HSE06 on r2SCAN geometries predicts that an O atom (bonded to 4 Zn; 3.87 Å from the defect) at interstitial H (charge +1; as a hydroxyl; nearest metals Zn at 2.5 Å, Ga at 2.5 Å, Zn at 2.5 Å, Zn at 2.6 Å and Zn at 2.7 Å) in amorphous Ga-Zn-O with Ga:Zn = 1:5 (remark: such values missed their lab check; a learned potential made the glass) has a quadrupole coupling C_Q of ¹⁷O of -2.04 MHz.

HSE06 on r2SCAN geometries predicts that an O atom (bonded to 3 Ga; 3.30 Å from the defect) at an O vacancy holding two H (charge 0; as two H on metals; the missing O was bonded to 3 Ga; nearest metals Ga at 2.0 Å, Ga at 2.1 Å, Ga at 2.5 Å, Ga at 3.4 Å and In at 3.5 Å) in amorphous In-Ga oxide (In:Ga = 1:5) (remark: such values missed their lab check; a learned potential made the glass) has a quadrupole coupling C_Q of ¹⁷O of 6.70 MHz.

r2SCAN with semicore states gives an O atom (bonded to 1 In, 1 Ga and 1 Zn at 1.82 to 2.11 Å) in a-In–Ga–Zn–O with cation ratio In:Ga:Zn = 1:4:1 (undefected host, quenched structure no. 5) (remark: such values missed their lab check; a learned potential made the glass) a quadrupole coupling C_Q of ¹⁷O of 5.33 MHz.

LAK on r2SCAN geometries predicts that an O atom (bonded to 3 In and 2 Zn; 3.55 Å from the defect) at interstitial H (charge +1; as a hydroxyl; nearest metals In at 2.3 Å, In at 2.5 Å, In at 2.6 Å, Zn at 2.7 Å and In at 2.8 Å) in a-In–Ga–Zn–O with cation ratio In:Ga:Zn = 3:2:1 (remark: such values missed their lab check; a learned potential made the glass; the sign means little, as η is near 1) has a quadrupole coupling C_Q of ¹⁷O of -1.22 MHz.

LAK on r2SCAN geometries predicts that an O atom (bonded to 2 In and 1 Ga; 2.89 Å from the defect) at an O vacancy with one H 3.8 Å away (charge -1; as H on metal; the missing O was bonded to 1 Ga and 2 Zn; the metals nearest to the vacant site are In at 1.6 Å, In at 1.8 Å, Zn at 1.9 Å, Zn at 3.5 Å and In at 3.6 Å) in a-In–Ga–Zn–O with cation ratio In:Ga:Zn = 5:1:3 (remark: such values missed their lab check; a learned potential made the glass; it may ionize in a larger cell; metals trap two of the electrons, and in HSE06 such forms are almost never as stable as charge +1) has a quadrupole coupling C_Q of ¹⁷O of -3.21 MHz.

HSE06 on r2SCAN geometries gives an O atom (bonded to 2 Ga and 1 Zn; 2.70 Å from the defect) at interstitial H (charge +1; as a hydroxyl; nearest metals Ga at 2.3 Å, Ga at 2.8 Å, Ga at 2.9 Å, Zn at 2.9 Å and Ga at 3.1 Å) in amorphous Ga-Zn-O with Ga:Zn = 5:1 (remark: such values missed their lab check; a learned potential made the glass) a quadrupole coupling C_Q of ¹⁷O of 5.80 MHz.

HSE06 on r2SCAN geometries gives an O atom (bonded to 4 Zn; 2.65 Å from the defect) at an O vacancy with one H 3.5 Å away (charge -1; as H on metal; the missing O was bonded to 1 In and 3 Zn; the metals nearest to the vacant site are In at 1.6 Å, Zn at 1.9 Å, Zn at 2.6 Å, Zn at 2.6 Å and Zn at 3.0 Å) in amorphous In-Zn-O with In:Zn = 1:5 (remark: such values missed their lab check; a learned potential made the glass; metals trap two of the electrons, and in HSE06 such forms are almost never as stable as charge +1; includes a lasting rearrangement of the glass) a quadrupole coupling C_Q of ¹⁷O of 2.68 MHz.

r2SCAN meta-GGA gives an O atom (bonded to 3 In and 1 Ga; 2.65 Å from the defect) at an O vacancy holding two H (charge +2; as one H on metal and a hydroxyl; the missing O was bonded to 3 In and 1 Ga; nearest metals Ga at 1.8 Å, In at 2.2 Å, In at 2.5 Å, In at 2.8 Å and In at 3.6 Å) in amorphous In-Ga-Zn oxide (In:Ga:Zn = 10:1:1) (remark: such values missed their lab check; a learned potential made the glass; includes a lasting rearrangement of the glass) a quadrupole coupling C_Q of ¹⁷O of -1.98 MHz and a field-gradient asymmetry η of 0.38.

r2SCAN meta-GGA gives an O atom (bonded to 4 Zn; 2.80 Å from the defect) at interstitial H (charge -1; as H on metal; nearest metals Zn at 1.7 Å, Zn at 1.8 Å, Zn at 2.4 Å, Zn at 3.0 Å and Zn at 3.3 Å) in amorphous In-Zn-O with In:Zn = 1:3 (remark: such values missed their lab check; a learned potential made the glass; it may ionize in a larger cell; usually not the lowest form at this charge) a quadrupole coupling C_Q of ¹⁷O of -2.79 MHz and a field-gradient asymmetry η of 0.87.

LAK on r2SCAN geometries gives an O atom (bonded to 1 In and 2 Ga; 3.22 Å from the defect) at interstitial H (charge -1; as a hydroxyl; nearest metals Ga at 2.5 Å, Ga at 2.6 Å, In at 2.7 Å, In at 3.2 Å and Ga at 3.2 Å) in amorphous In-Ga-O with In:Ga = 1:2 (remark: such values missed their lab check; a learned potential made the glass; metals trap two of the electrons, and in HSE06 such forms are almost never as stable as charge +1) a quadrupole coupling C_Q of ¹⁷O of 4.52 MHz.

r2SCAN meta-GGA predicts that an O atom (bonded to 2 In and 2 Zn; to 1 In and 2 Zn without the defect; 3.51 Å from the defect) at interstitial H (charge -1; as a hydroxyl; nearest metals Zn at 2.5 Å, Zn at 2.7 Å, In at 2.7 Å, In at 3.0 Å and In at 3.0 Å) in amorphous In-Zn-O with In:Zn = 2:1 (remark: such values missed their lab check; a learned potential made the glass; the structure isn't a minimum in HSE06; it may ionize in a larger cell; metals trap two of the electrons, and in HSE06 such forms are almost never as stable as charge +1; includes a lasting rearrangement of the glass) has a quadrupole coupling C_Q of ¹⁷O of 4.01 MHz and a field-gradient asymmetry η of 0.79.

LAK on r2SCAN geometries gives an O atom (bonded to 4 Zn at 1.93 to 2.05 Å) in amorphous In-Ga-Zn oxide (In:Ga:Zn = 1:1:4) (defect-free, quenched sample 6) (remark: such values missed their lab check; a learned potential made the glass) a quadrupole coupling C_Q of ¹⁷O of 3.38 MHz.

HSE06 on r2SCAN geometries predicts that an O atom (of a hydroxyl; neighbours Ga at 1.87 Å (which has 4 O), Zn at 2.28 Å (3 O), In at 2.41 Å (6 O); H at 0.973 Å; 0.97 Å from the defect) at interstitial H (charge -1; as a hydroxyl; nearest metals Zn at 2.2 Å, Ga at 2.2 Å, In at 2.7 Å, Zn at 2.8 Å and Ga at 3.1 Å) in a-In–Ga–Zn–O with cation ratio In:Ga:Zn = 1:2:1 (remark: such values missed their lab check; a learned potential made the glass; metals trap two of the electrons, and in HSE06 such forms are almost never as stable as charge +1; the sign means little, as η is near 1) has a quadrupole coupling C_Q of ¹⁷O of 6.24 MHz and a field-gradient asymmetry η of 0.80.

LAK on r2SCAN geometries gives an O atom (bonded to 2 In and 1 Ga at 1.86 to 2.23 Å) in amorphous In-Ga-O with In:Ga = 2:1 (undefected host, quenched structure no. 6) (remark: such values missed their lab check; a learned potential made the glass) a quadrupole coupling C_Q of ¹⁷O of 5.08 MHz.

HSE06 on r2SCAN geometries gives an O atom (bonded to 3 Ga; 2.07 Å from the defect) at an O vacancy (charge 0; the missing O was bonded to 3 Ga; nearest metals Ga at 2.1 Å, Ga at 2.1 Å, Ga at 2.3 Å, Ga at 3.0 Å and Ga at 3.2 Å) in amorphous form of Ga<sub>2</sub>O<sub>3</sub> (remark: such values missed their lab check; a learned potential made the glass) a quadrupole coupling C_Q of ¹⁷O of 4.88 MHz.

LAK on r2SCAN geometries gives an O atom (bonded to 3 In and 1 Ga; to 3 In without the defect; 2.98 Å from the defect) at an O vacancy holding one H (charge -1; as H on metal; the missing O was bonded to 2 In and 1 Zn; nearest metals In at 1.5 Å, In at 1.8 Å, Zn at 2.1 Å, Ga at 3.3 Å and Zn at 3.5 Å) in InGaZnO<sub>4</sub> in a low-density amorphous state at 5.24 g/cm³ (remark: such values missed their lab check; a learned potential made the glass; it may ionize in a larger cell; metals trap two of the electrons, and in HSE06 such forms are almost never as stable as charge +1) a quadrupole coupling C_Q of ¹⁷O of 1.55 MHz.